Q: What does HSE give for Mg2Pd3Sb in P-3m1, no. 164?
A: The calculated band gap is 0.00 eV.

Task: estimate the PBEsol+SOC result for Fe2Co3Ga in C2/m.
Answer: calculated band gap 0.00 eV

Task: estimate the N12 result for the SrAuZnSi2 (100) surface in I-4m2, no. 119 (4.3 Å film).
Answer: calculated band gap 0.00 eV

Q: What does HSE give for Li4OBrCl in Cmcm, no. 63?
A: The calculated band gap is 6.35 eV.